Computed values

Calculations on MnCr2VO8 (Imm2) with r2SCAN+U yield a largest atom-resolved magnetic moment of 2.67 Bohr magnetons, a net magnetization of 0.81 T, a Fermi-level spin polarization magnitude of 100 % and a ferromagnetic stabilization energy relative to the lowest competing magnetic order of 11 meV per magnetic atom.
With r²SCAN, we obtain for Gd3FeAl5 (C2/m) a largest atom-resolved magnetic moment of 7.39 Bohr magnetons, a net magnetization of 1.33 T, a Fermi-level spin polarization magnitude of 13 % and a ferromagnetic stabilization energy relative to the lowest competing magnetic order of -45 meV per magnetic atom.
With r²SCAN, we obtain for VGa (P4/mmm) a largest atom-resolved magnetic moment of 1.75 Bohr magnetons, a net magnetization of 0.00 T, a Fermi-level spin polarization magnitude of 0.0 % and a ferromagnetic stabilization energy relative to the lowest competing magnetic order of -93 meV per magnetic atom.
With r²SCAN, we obtain for NiAlO2 (P63/mmc) a largest atom-resolved magnetic moment of 1.03 Bohr magnetons, a net magnetization of 0.00 T, a Fermi-level spin polarization magnitude of 0.0 % and a ferromagnetic stabilization energy relative to the lowest competing magnetic order of -1 meV per magnetic atom.
When Fe2O3 (α, corundum, R-3c) is measured, the ordered moment is 5 μB (for Fe). When Fe2O3 (γ) is measured, the saturation magnetisation is 0.524 T (298 K). Calculations on Fe2O3 (iron sesquioxide) (Ibca) with r2SCAN+U yield a largest atom-resolved magnetic moment of 3.97 Bohr magnetons, a net magnetization of 0.00 T and a ferromagnetic stabilization energy relative to the lowest competing magnetic order of -126.1 meV per magnetic atom.
Calculations on EuSO4 (europium(II) sulfate) (I41/a) with r2SCAN+rVV10 yield a largest atom-resolved magnetic moment of 6.80 Bohr magnetons, a net magnetization of 1.09 T and a ferromagnetic stabilization energy relative to the lowest competing magnetic order of 1 meV per magnetic atom.
With r²SCAN, we obtain for Gd2MnFeC4 (Pmc21) (remark: the magnetic order is undecided) a largest atom-resolved magnetic moment of 6.91 Bohr magnetons, a net magnetization of 0.00 T, a Fermi-level spin polarization magnitude of 0.0 % and a ferromagnetic stabilization energy relative to the lowest competing magnetic order of -35 meV per magnetic atom.
With r²SCAN, we obtain for Na2MnH2O (R3m) a largest atom-resolved magnetic moment of 3.48 Bohr magnetons, a net magnetization of 0.00 T and a ferromagnetic stabilization energy relative to the lowest competing magnetic order of -227 meV per magnetic atom.